## MoNBr (space group C2/m)
DFT (r2SCAN) results
net spin moment: 0.00 μ_B/atom